Simulation summary

At the HSE06 ΔSCF level, an O atom (bonded to 4 Ga at 1.97 to 2.14 Å; 0.2 Å from the defect's centre; 1.6 Å into the GaN from the interface at the Ga face (0001) of GaN) at an N vacancy (charge +3; 1.5 Å into the GaN from the interface at the Ga face (0001) of GaN) in a stack of (0001) GaN capped with Al2O3 (remark: atoms' shifts narrowly missed their lab check; one small model of the interface; the glass has partly ordered; includes a wider rearrangement of the stack; atoms move off their sites) shows a change in the same atom's O 1s binding energy on introducing the defect of 1.20 eV.
According to PBEsol on r2SCAN+rVV10 geometries, an unsupported 8-cation-layer ZrO2 (210) slab cleaved from the antipolar Pbca phase (indexed on a 10.1 × 5.3 × 5.1 Å cell, with 3 H2O taken up on each face per 74 Å² cell) (remark: not checked against measurements) has a relative energy ΔE taking the bulk m-phase (P21/c) and isolated H2O at 0 K as zero of 167.4 meV per cation and a total energy of the corresponding bulk phase relative to the bulk m-phase (P21/c) of 41.0 meV per cation.
At the r2SCAN level, an O atom (bonded to 3 In; 2.70 Å from the defect) at an O vacancy (charge +2; the missing O was bonded to 3 In; nearest metals In at 2.4 Å, In at 2.5 Å, Zn at 2.8 Å, In at 3.2 Å and In at 3.4 Å) in In-Zn-O in the amorphous phase (In:Zn at. ratio 2:1) (remark: not checked against measurements; a learned potential made the glass; without the cell's charged background, about 0.2 eV higher per unit of positive charge; with the core hole its sign may differ) shows an O 1s XPS binding energy shift (initial-state approximation) referenced to the mean of all O sites in the defect-free film of 0.06 eV and a defect-induced initial-state shift in the O 1s binding energy of the same atom of 0.29 eV.
According to r2SCAN+rVV10, the reaction AlMe2(OiPr) → AlMe(OiPr)* + Me* (dissociative adsorption) on bare Co(0001) (0.84 nm² cell) (remark: the saddle covers only a later part of the step) has a R(Al-C) in the transition-state geometry, bond broken of 2.74 Å and a lower bound on the imaginary frequency of the transition state of 48 cm^-1.